Simulation summary

1. tetragonal yttrium disilicide, substitutional zirconium impurity at the yttrium site (Zr_Y), substituted fraction x = 1/10: rev-vdW-DF2 (remark: doubtful: it includes the strain energy of another functional's geometry) substitution energy 0.87 eV
2. Pt4Pd3Al [C2/m, no. 12], substitutional gallium impurity at the aluminum site (Ga_Al), substituted fraction x = 1/4: r2SCAN+SOC (remark: doubtful: it includes the strain energy of another functional's geometry) substitution energy 1.01 eV
3. HfCoSi [Pnma], Al substituting for Co, 1 in 8: r2SCAN substitution energy 0.72 eV
4. Sc4RhPdGa2 [R-3m, no. 166], substitutional niobium impurity at the scandium site (Nb_Sc) (next to 4 Ga, 3 Pd and 1 Rh), substituted fraction x = 1/16: PBEsol substitution energy 1.27 eV
5. tetragonal germania, substitutional phosphorus impurity at the germanium site (P_Ge), substituted fraction x = 1/16: LDA substitution energy 1.41 eV
6. La2PtAuZn4 [Amm2, no. 38], substitutional nickel impurity at the platinum site (Ni_Pt), substituted fraction x = 1/4: SevenNet-0 (machine-learned potential) substitution energy 1.40 eV
7. Hf3Zr5N8 [R-3m], F substituting for N (next to 3 Hf and 3 Zr), 1 in 16: PBEsol substitution energy 0.84 eV
8. NbSn4S6Se4 [P3m1, no. 156], substitutional bismuth impurity at the selenium site (Bi_Se) (site 3 of 4), substituted fraction x = 1/12: HSE06+D3(BJ) (remark: doubtful: it includes the strain energy of another functional's geometry) substitution energy 1.51 eV
9. Ca2LaIn9 [P4/mmm], Sc substituting for Ca, 1 in 4: r2SCAN substitution energy 0.05 eV
10. La9ScSn2 [P4/mmm, no. 123], substitutional aluminum impurity at the tin site (Al_Sn), substituted fraction x = 1/4: HSE06 (remark: doubtful: it includes the strain energy of another functional's geometry) substitution energy 1.19 eV
11. cadmium germanium phosphide chalcopyrite, substitutional iron impurity at the cadmium site (Fe_Cd), substituted fraction x = 1/8: r2SCAN substitution energy 0.69 eV
12. Nb2AlSb3 [P-4m2], Bi substituting for Sb (8-fold site), 1 in 24: PBEsol substitution energy 1.09 eV
13. Ba2MgAu4Ge3 [C222, no. 21], substitutional indium impurity at the germanium site (In_Ge) (5-fold site), substituted fraction x = 1/9: r2SCAN substitution energy -0.22 eV
14. InAl3Te4 [P6_3mc, no. 186], substitutional arsenic impurity at the tellurium site (As_Te) (site 1 of 4), substituted fraction x = 1/24: LDA (remark: doubtful: it includes the strain energy of another functional's geometry) substitution energy 0.81 eV
15. wurtz-stannite Ag2CdSiS4, substitutional germanium impurity at the silicon site (Ge_Si), substituted fraction x = 1/4: r2SCAN substitution energy 1.06 eV
16. In5AlAs4Sb2 [P3m1, no. 156], substitutional lead impurity at the indium site (Pb_In) (site 2 of 5), substituted fraction x = 1/15: WC (remark: doubtful: it includes the strain energy of another functional's geometry) substitution energy 1.05 eV